Computed values

- Cu2SiSe3 (space group Cc): DFT (r2SCAN) electric field gradient V_zz at Si -2.81 ×10²¹ V/m², asymmetry parameter of the electric field gradient at Si 0.74
- Zr4C2SbSe (space group P-6m2): DFT (r2SCAN) electric field gradient V_zz at C 0.23 ×10²¹ V/m², asymmetry parameter of the electric field gradient at C 0.00, electric field gradient V_zz at Sb -19.5 ×10²¹ V/m², asymmetry parameter of the electric field gradient at Sb 0.00, Sb quadrupolar coupling magnitude 256 MHz, Sb NQR frequency ν_NQR (highest line) 76.9 MHz
- CuAg5Br8 (space group I-4): r2SCAN+U+rVV10 electric field gradient V_zz at Cu -6.77 ×10²¹ V/m², asymmetry parameter of the electric field gradient at Cu 0.00, Cu quadrupolar coupling magnitude 36.0 MHz, Cu NQR frequency ν_NQR (highest line) 18.0 MHz
- Cr3NaO8 (space group C2/m): r2SCAN+U electric field gradient V_zz at Na -0.73 ×10²¹ V/m², asymmetry parameter of the electric field gradient at Na 0.87, Na quadrupolar coupling magnitude 1.84 MHz, Na NQR frequency ν_NQR (highest line) 1.03 MHz